## AgIn2SbTe2 (I-4m2), (001) surface
r2SCAN+rVV10 results
semilocal electron affinity: 4.60 eV
semilocal ionisation energy: 4.83 eV

## Ag₈Hf₁₆SiTe₇(001) surface (P4mm), slab: large
r²SCAN results
adsorption energy of Cl by r2SCAN: -0.73 eV

## NbNi₆Zr (Pmm2)
r²SCAN results
magnetic moment: 0.00 μB per atom

## Mo₈RuZn (C2/m)
r²SCAN results
shear modulus: 101 GPa
Young's modulus: 267 GPa

## ordered RhIn₀.₅Al₀.₅ (P4/mmm)
r2SCAN+rVV10 results
volume: 14.7 Å³ per atom

## ZrTaTc2 (Fm-3m)
r²SCAN results
magnetic moment: 0.00 μB per atom

## K5LaBi4Te10 (C2/m)
r2SCAN+rVV10 results
volume: 36.8 Å³ per atom

## HfSe₄Ta (P2/m), element: Se
r²SCAN results
mean screening shift of Se 3d5/2: 0.32 eV